First-principles data

formula & space group & case & theory & E$_{surf}$ [J/m²] \\
\hline
Y$_2$Ti$_2$O$_5$S$_2$ & I4/mmm & (101) surface, 7.4 Å film & PBEsol & 0.98 \\
Y$_3$Zn$_2$Al$_3$ & Cmcm & (010) surface, 10.5 Å film & MACE-MPA-0 (machine-learned potential) & 1.03 \\
CaSc$_2$Zn$_9$ & C2/m & (100) surface, 8.5 Å film & r2SCAN & 1.28 \\
rocksalt RuH & - & (001) surface, 11.9 Å film & SevenNet-0 (machine-learned potential) & -0.76 \\